Computed values

r2SCAN predicts that the point defect C_{i} in MoN (molybdenum mononitride) (Pnma, #62) (another low-energy site, C kicks out an N and takes its site, C next to 1 N, host N displaced off lattice sites, 0.52 Å from the nearest ideal N site) has a C LVM energy (lowest of 3 modes, fixed host) of 59 meV, a ħω_2 of C in the frozen host (ω1 ≤ ω2 ≤ ω3) of 76 meV and a highest vibrational mode energy ħω of C (host atoms fixed) of 139 meV. r2SCAN gives C bound to a monovacancy in Re (rhenium) (P63/mmc, #194) (C in 5-fold Re coordination) a C LVM energy (lowest of 3 modes, fixed host) of 47 meV, a ħω_2 of C in the frozen host (ω1 ≤ ω2 ≤ ω3) of 91 meV and a highest vibrational mode energy ħω of C (host atoms fixed) of 94 meV. r2SCAN gives carbon trapped by the titanium vacancy in AlNTi2 (P63/mmc, #194) (C coordination: 3 Al + 3 Ti) a C LVM energy (lowest of 3 modes, fixed host) of 62 meV, a ħω_2 of C in the frozen host (ω1 ≤ ω2 ≤ ω3) of 67 meV and a highest vibrational mode energy ħω of C (host atoms fixed) of 67 meV. r2SCAN gives the point defect C_{i} in NiSi2 (nickel disilicide) (Fm-3m, #225) (most stable position, C coordination: 3 Si + 1 Ni) a C LVM energy (lowest of 3 modes, fixed host) of 57 meV, a ħω_2 of C in the frozen host (ω1 ≤ ω2 ≤ ω3) of 86 meV and a highest vibrational mode energy ħω of C (host atoms fixed) of 103 meV. r2SCAN gives interstitial C in WSi2 (I4/mmm) (another low site, C next to 2 W and 4 Si, 1.61 Å from the nearest ideal W site) a C LVM energy (lowest of 3 modes, fixed host) of 40 meV, a ħω_2 of C in the frozen host (ω1 ≤ ω2 ≤ ω3) of 57 meV and a highest vibrational mode energy ħω of C (host atoms fixed) of 136 meV.